Calculated properties

At the level of a mean-field microkinetic model on RPBE//rev-vdW-DF2 (worse than guessing on published processes), thermal atomic layer deposition of ruthenium from Ru(2,4-dimethylpentadienyl)2 and NH3 on the Ru(10-11) surface (doses: 10 Pa for 2 s then 100 Pa for 10 s, with 5 s purges, dmpd: 2,4-dimethylpentadienyl) (remark: this model missed its lab check; the model has no sink for the precursor's carbon, so any that stays limits growth; no growth of Ru; that may be false, as this functional puts deposition too far uphill) shows a net areal density of Ru atoms added per cycle at 100 °C of 0.00 atoms/nm², a net areal density of Ru atoms added per cycle at 200 °C of 0.00 atoms/nm², a net areal density of Ru atoms added per cycle at 300 °C of 0.00 atoms/nm² and a net areal density of Ru atoms added per cycle at 400 °C of 0.00 atoms/nm².